DFT results

Compound & Theory & Remark & Result \\
\hline
monolayer PtSeTe stacked on monolayer HfSSe & HSE06 with r²SCAN's spin-orbit shift & unreliable, as it has next to no gap & computed band gap Eg of HfSSe 1.411 eV; computed band gap Eg of PtSeTe 1.131 eV \\
monolayer WSi2N4 stacked on monolayer CdPSe3 & HSE06 with r²SCAN's spin-orbit shift & - & computed band gap Eg of CdPSe3 2.368 eV; computed band gap Eg of WSi2N4 2.730 eV \\
PtS2 on MoS2 & HSE06 with r²SCAN's spin-orbit shift & - & computed band gap Eg of MoS2 2.074 eV; computed band gap Eg of PtS2 2.621 eV \\
monolayer PbFI stacked on monolayer SnSe2 & HSE06 with r²SCAN's spin-orbit shift & - & computed band gap Eg of SnSe2 1.452 eV; computed band gap Eg of PbFI 2.774 eV \\
HfS2 on MoSi2N4 & HSE06 with r²SCAN's spin-orbit shift & - & computed band gap Eg of MoSi2N4 2.396 eV; computed band gap Eg of HfS2 2.007 eV \\
monolayer SnSe2 stacked on monolayer ZrNCl & HSE06 with r²SCAN's spin-orbit shift & - & computed band gap Eg of ZrNCl 2.881 eV; computed band gap Eg of SnSe2 1.452 eV \\
ZrSe2 on In2Se3-tet & HSE06 with r²SCAN's spin-orbit shift & - & computed band gap Eg of In2Se3-tet 1.504 eV; computed band gap Eg of ZrSe2 1.075 eV \\
monolayer CdPSe3 stacked on monolayer WS2 & HSE06 with r²SCAN's spin-orbit shift & - & computed band gap Eg of WS2 2.044 eV; computed band gap Eg of CdPSe3 2.368 eV \\
monolayer GaTe stacked on monolayer W0.25Mo0.75S2 & HSE06 with r²SCAN's spin-orbit shift & - & computed band gap Eg of W0.25Mo0.75S2 2.064 eV; computed band gap Eg of GaTe 2.105 eV \\
monolayer W0.25Mo0.75S2 stacked on monolayer ZrS2 & HSE06 with r²SCAN's spin-orbit shift & - & computed band gap Eg of ZrS2 1.981 eV; computed band gap Eg of W0.25Mo0.75S2 2.064 eV \\
monolayer MoSSe stacked on monolayer GaGeTe & HSE06 with r²SCAN's spin-orbit shift & - & computed band gap Eg of GaGeTe 1.585 eV; computed band gap Eg of MoSSe 1.938 eV \\
monolayer TiNBr stacked on monolayer SnS & HSE06 with r²SCAN's spin-orbit shift & unreliable, as it has next to no gap & computed band gap Eg of SnS 2.126 eV; computed band gap Eg of TiNBr 1.597 eV \\
monolayer WSeS stacked on monolayer W0.25Mo0.75Se2 & HSE06 with r²SCAN's spin-orbit shift & - & computed band gap Eg of W0.25Mo0.75Se2 1.776 eV; computed band gap Eg of WSeS 1.904 eV \\
monolayer SnS2 stacked on monolayer GeH & HSE06 with r²SCAN's spin-orbit shift & unreliable, as it has next to no gap & computed band gap Eg of GeH 1.952 eV; computed band gap Eg of SnS2 2.457 eV \\
WSi2N4 on HfSe3 & HSE06 with r²SCAN's spin-orbit shift & - & computed band gap Eg of HfSe3 1.053 eV; computed band gap Eg of WSi2N4 2.730 eV \\
monolayer MoSeS stacked on monolayer In2Se3-oct & HSE06 with r²SCAN's spin-orbit shift & - & computed band gap Eg of In2Se3-oct 1.504 eV; computed band gap Eg of MoSeS 1.938 eV \\
monolayer PtS2 stacked on monolayer WSeTe & HSE06 with r²SCAN's spin-orbit shift & - & computed band gap Eg of WSeTe 1.493 eV; computed band gap Eg of PtS2 2.621 eV \\
monolayer MoSTe stacked on monolayer MoSe2 & HSE06 with r²SCAN's spin-orbit shift & - & computed band gap Eg of MoSe2 1.795 eV; computed band gap Eg of MoSTe 1.490 eV \\
monolayer SnSe2 stacked on monolayer In2Se3-oct & HSE06 with r²SCAN's spin-orbit shift & - & computed band gap Eg of In2Se3-oct 1.504 eV; computed band gap Eg of SnSe2 1.452 eV \\
monolayer PtTe2 stacked on monolayer MoSeTe & HSE06 with r²SCAN's spin-orbit shift & - & computed band gap Eg of MoSeTe 1.592 eV; computed band gap Eg of PtTe2 0.646 eV \\
HfSeS on MoSe2 & HSE06 with r²SCAN's spin-orbit shift & - & computed band gap Eg of MoSe2 1.795 eV; computed band gap Eg of HfSeS 1.411 eV \\
monolayer HfSeS stacked on monolayer PtSSe & HSE06 with r²SCAN's spin-orbit shift & - & computed band gap Eg of PtSSe 2.111 eV; computed band gap Eg of HfSeS 1.411 eV \\
monolayer SnS stacked on monolayer PtTeS & HSE06 with r²SCAN's spin-orbit shift & unreliable, as it has next to no gap & computed band gap Eg of PtTeS 1.230 eV; computed band gap Eg of SnS 2.126 eV \\
WS2 on HfS3 & HSE06 with r²SCAN's spin-orbit shift & - & computed band gap Eg of HfS3 1.937 eV; computed band gap Eg of WS2 2.044 eV \\